stannite-type Cu2GeHgS4, (001) slab by r2SCAN+rVV10 → valence band maximum below the vacuum level 5.12 eV
La3MgO in Pm-3m by r2SCAN+rVV10 → D_calc 5.72 g cm⁻³, decomposition energy ΔEd (compound minus competing phases) -35 meV per atom, E_coh 4.80 eV per atom, Fermi-level density of states 0.70 per eV per atom
Na2ZnBr4 in Pnma by r2SCAN+rVV10 → calculated E_gap 4.43 eV
Ca2K2O7Si2 in C2/m by r2SCAN+rVV10 → ΔEf -3.02 eV per atom
CaIn2Se4 in R-3m by r2SCAN+rVV10 → E_exfol 15.6 meV/Å^2, exfoliation energy E_exf (dispersion term omitted) 3.87 meV/Å^2
Th4Si3S in I4/mmm by DFT-r2SCAN → cell volume per atom 26.8 Å3/atom
Hg3S2Se in Cc by HSE06+D3 → magnetization M 0.00 μB per atom
MnO2 (manganese(IV) oxide) in Fd-3m by r2SCAN+U → ΔEf -1.77 eV per atom [experimental value: MnO2 (amorphous): formation enthalpy -502.5 kJ/mol (298.15 K, precipitated)]
Ga2O4V in Imma by r2SCAN+U+rVV10 → maximum on-site magnetic moment 2.14 Bohr magnetons, μ_0M_s 0.00 T, abs(P(EF)) 0.00 %, FM stabilisation energy against the most favourable competing order -123 meV per magnetic atom
La2InBi4 in P-4m2 by r2SCAN+rVV10 → magnetization M 0.00 μB per atom
As4BeGe2Zn in I-42m by DFT-r2SCAN → D_calc 5.12 g cm⁻³, decomposition energy ΔEd (compound minus competing phases) 15 meV per atom, E_coh 3.29 eV per atom
BaBi2O4 in C2/m by QSGW with the vertex → Eg (QSGW with vertex corrections) 4.82 eV, smallest direct gap in vertex-corrected quasiparticle self-consistent GW 4.84 eV
BMnY in Cmcm, (010) slab, slab: large by the study of adsorption in BEEF-vdW (on RPBE's structures) → Bayesian error estimate σ for the adsorption energy of oxygen (BEEF-vdW) 0.44 eV
Al3Fe5 in Im-3m by DFT-r2SCAN → magnetization M 1.50 μB per atom
TiAs2O7 (titanium pyroarsenate) in C2/c by r2SCAN+rVV10 → elastic shear modulus 56 GPa, Young's modulus (Y) 139 GPa
MgTe5Zn4 in P3m1 by G₀W₀@r2SCAN (with r2SCAN's spin-orbit coupling added) → calculated G0W0+SOC direct band gap 2.36 eV, calculated offset of the smallest direct gap above the band gap in G0W0 with SOC 0.00 eV
HgInPSe in R3m by DFT-HSE06 → calculated minimum direct energy gap 0.64 eV
beta-calcium orthosilicate by r2SCAN+U ΔSCF → Stokes shift of divalent europium 0.92 eV
Mo6Nb3W in P21/m, (111) slab by DFT-r2SCAN → surface energy σ 3.22 J/m2
Ca2FeN2 in C2/m by DFT-r2SCAN → D_calc 3.50 g cm⁻³, decomposition energy ΔEd (compound minus competing phases) -28 meV per atom, E_coh 4.59 eV per atom
PdIn in Pm-3m, (211) surface by DFT-r2SCAN → surface energy σ 0.99 J/m2
Mg2O3Zn in Immm by DD-RSH-CAM with spin-orbit coupling → calculated excess of the smallest direct bandgap over the fundamental bandgap at the DD-RSH-CAM level 0.41 eV
O9SrV4 in P4/n by r2SCAN+rVV10 → compression modulus 54 GPa
Be8Cd7O16Sn in I-4 by r2SCANh → calculated E_gap 1.23 eV